Simulation summary

DFT-r2SCAN run on Si→N substitution at the CoSi2(001)/Si(001) interface (7-fold coordination model), 0.84×10¹⁴ atoms/cm² (remark: another sort of site lies lower; the contact is strongly strained; an idealized interface; this method failed its lab check) finished: E_seg (from bulk Si) = -0.48 eV, interfacial segregation energy relative to bulk CoSi2 = -2.46 eV
r2SCAN+rVV10 with HSE06 band edges run on cubic HfC (100) deposited on orthorhombic BaZnF4 (010) (remark: this method failed a lab check: a barrier's change between two metals on one substrate) finished: n-type SBH = 0.91 eV, p-type SBH = 6.26 eV
DFT-r2SCAN run on thallium in palladium at 400 K finished: GB segregation free energy = -0.270 eV, grain boundary segregation energy for the lowest-energy site = -0.437 eV, solute misfit volume = 6.194 Å3
dielectric-dependent PBE0 run on amorphous La0.8P0.2O1.7/4H-SiC heterojunction (remark: a learned potential made the glass) finished: calculated insulator band gap = 5.873 eV
r2SCAN+rVV10 run on rhombohedral RbIO3 (11-20)/cubic AlAs (110) stack finished: work of separation (WoS) = 0.70 J m-2, shortest nearest-neighbour distance across the interface = 1.84 Å, interface dipole Δ = -1.80 eV
r2SCAN+rVV10 run on Ca (001)/β-gallia-type Ga2O3 (100) interface finished: separation between the metal and substrate slabs = 1.07 Å
r2SCAN+rVV10 run on Cu (001)/Sr-ended SrSnO3 (010) interface (remark: this method failed a lab check: a work of adhesion's change between two substrates) finished: interfacial cleavage energy = 0.88 J m-2, work of adhesion (capped at twice the metal surface energy) = 0.88 J m-2, wetting angle = 124 °
r2SCAN+rVV10 run on TaN (10-10) (P-6m2)/NaCl-type ErAs (100) stack finished: work of separation (WoS) = 0.86 J m-2, shortest nearest-neighbour distance across the interface = 2.55 Å, CPD = 1.40 eV
DFT-r2SCAN run on PtSi(110)/Si0.5Ge0.5(111) interface (remark: an idealized interface; this method failed its lab check) finished: Schottky barrier height for electrons, φBn = 0.67 eV, Schottky barrier height for holes = -0.08 eV
HSE06+SOC run on AlAs0.0625P0.1875Sb0.75/ZnTe heterojunction, (110) orientation, at the in-plane lattice constant of GaSb finished: valence band step from ZnTe to AlAs0.0625P0.1875Sb0.75 = 0.316 eV, calculated energy gap of AlAs0.0625P0.1875Sb0.75 = 1.370 eV, calculated energy gap of ZnTe = 1.953 eV
r2SCAN+rVV10 run on Ti2CCl2–single-layer antimonene interface finished: unrelaxed separation energy per unit area = 0.212 J m-2, sheet-to-surface distance = 3.637 Å, work function Φ of the contact = 4.374 eV, vacuum level shift on adding the 2D layer = 0.078 eV
r2SCAN+rVV10 run on Cd (0001)/YAlO3 (100) interface finished: separation between the metal and substrate slabs = 2.57 Å
r2SCAN+rVV10 run on cubic PbSe (100)/orthorhombic ScAlN2 (010) [wurtzite (10-10)] stack finished: work of separation (WoS) = 1.24 J m-2, shortest nearest-neighbour distance across the interface = 2.37 Å, interface dipole Δ = 1.34 eV
r2SCAN+rVV10 with HSE06 band edges run on β-BaO2H2 (001)/hexagonal GaN (10-10) junction finished: valence band step from GaN to BaO2H2 = -1.77 eV, conduction band step from GaN to BaO2H2 = 1.51 eV
r2SCAN with HSE06 band edges run on NbB/Si (110) (remark: this method failed its lab check) finished: n-type SBH = 0.50 eV, p-type SBH = 0.62 eV
r2SCAN+rVV10 with HSE06 band edges run on orthorhombic MgB4 (101)/cubic NaF (100) junction finished: valence band step from NaF to MgB4 = 8.00 eV, conduction band step from NaF to MgB4 = -0.16 eV
r2SCAN+rVV10 with HSE06 band edges run on bcc Nb (110) deposited on hexagonal CdSe (10-10) (remark: this method failed a lab check: a barrier's change between two metals on one substrate) finished: n-type SBH = 0.14 eV, p-type SBH = 1.32 eV
DFT-r2SCAN run on Pt2Si/Si (110), with W segregated at the interface finished: interfacial energy = 0.87 J m-2
r2SCAN with HSE06 band edges run on crystalline RuTa on amorphous HfSiO4 with 7 O/nm² between them (remark: a learned potential made the glass; doubtful) finished: p-type SBH = 3.965 eV
DFT-r2SCAN run on RuAl/ZnO (000-1) finished: interfacial energy = -1.30 J m-2
r2SCAN+rVV10 with HSE06 band edges run on hexagonal MoSe2 (0001)/orthorhombic TaVO5 (101) junction finished: valence band step from TaVO5 to MoSe2 = 3.31 eV, conduction band step from TaVO5 to MoSe2 = 1.21 eV
r2SCAN+rVV10 run on rock-salt MgO (100)/rhombohedral RbLuSe2 (0001) stack finished: work of separation (WoS) = 0.17 J m-2, shortest nearest-neighbour distance across the interface = 3.59 Å, interface dipole Δ = 0.21 eV
r2SCAN+rVV10 run on cubic MgAl2O4 (100)/fcc Ni (100) stack (remark: this method missed its lab check) finished: zero-frequency relative permittivity of the film's bulk crystal in the out-of-plane direction = 7.88, bulk ε∞,zz of the film material (z along the film normal) = 2.94
r2SCAN+rVV10 run on hexagonal BaAgP (10-10)/tetragonal AcOBr (001) stack finished: work of separation (WoS) = 0.42 J m-2, shortest nearest-neighbour distance across the interface = 2.84 Å, interface dipole Δ = 0.25 eV
r2SCAN+rVV10 run on R-3c Al2O3(01-12) on Fm-3m RbBr(110) finished: work of separation (WoS) = 0.46 J m-2, shortest nearest-neighbour distance across the interface = 2.61 Å, interface dipole Δ = 1.10 eV
r2SCAN+rVV10 run on cubic MgAl2O4 (111)/λ-LaBO3 (011) stack finished: work of separation (WoS) = 2.81 J m-2, shortest nearest-neighbour distance across the interface = 1.75 Å, interface dipole Δ = -0.56 eV
r2SCAN+rVV10 run on cubic LaS (100)/rhombohedral KErTe2 (10-14) stack finished: shortest nearest-neighbour distance across the interface = 2.85 Å, interface dipole Δ = -1.03 eV
r2SCAN+rVV10 run on antifluorite Ir2P (100)/hexagonal WN (10-12) stack finished: work of separation (WoS) = 6.32 J m-2, shortest nearest-neighbour distance across the interface = 2.59 Å, CPD = 0.74 eV
r2SCAN+rVV10 with HSE06 band edges run on Na(110) on BN(110) (zinc blende structure) finished: n-type SBH = 1.47 eV
r2SCAN+rVV10 run on I-42d CdGeAs2(100) on P-4m2 InGaAs2(001) [zincblende (100)], fit 3 (remark: not checked against measurements) finished: valence band step from InGaAs2 to CdGeAs2 = 0.02 eV, conduction band step from InGaAs2 to CdGeAs2 = -0.10 eV
DFT-r2SCAN run on PtTe2 on SiGe(110) finished: interfacial energy = 0.53 J m-2
r2SCAN+rVV10 run on cubic YZn (100)/tetragonal HgCdTe2 (100) [zincblende (110)] stack (remark: this method failed a lab check: work of separation) finished: work of separation (WoS) = 2.21 J m-2